Simulation summary

rhombohedral CaBi2SnO6 [R3]; hybrid DFT (HSE06); net moment 0.0 μB/atom
rhombohedral AgCrS2 [R3m]; DFT (r2SCAN); net moment 0.0 μB/atom
tetragonal Sc3InS6 [I41/amd]; r2SCAN+rVV10; net moment 0.0 μB/atom
triclinic Sm2As4O9 [P-1]; PBE0 (remark: 4f moments left out); net moment 0.0 μB/atom
cubic Ba3Zn5In2O11 [F-43m]; DFT (r2SCAN); net moment 0.0 μB/atom
Zr6AlAs2 [P-62m]; DFT (r2SCAN); net moment 0.0 μB/atom
spinel Y2MgSe4; hybrid DFT (HSE06); net moment 0.0 μB/atom
tetragonal NaGaTe2 [I4/mcm]; HSEsol; net moment 0.0 μB/atom
rhombohedral TlYSe2 [R-3m]; r2SCAN+rVV10; net moment 0.0 μB/atom
Zr4Pt2N [Fd-3m]; DFT (r2SCAN); net moment 0.0 μB/atom
hexagonal Pd2BiSe [P-6m2]; r2SCAN+rVV10; net moment 0.0 μB/atom
rhombohedral NdSc3Hf4O14 [R-3m]; DFT (r2SCAN) (remark: 4f moments left out); net moment 0.0 μB/atom
cubic Mn2VGe [Fm-3m]; r2SCAN+rVV10; net moment 1.2 μB/atom
Y2GaSi [P21/m]; DFT (r2SCAN) (remark: the magnetic order is undecided); net moment 0.0 μB/atom
rhombohedral Ag4Sn3Se8 [R-3m]; r2SCAN+rVV10; net moment 0.0 μB/atom
WSb3C8N8H20F24 [P1]; r2SCAN+rVV10 (remark: the magnetic order is undecided); net moment 0.0 μB/atom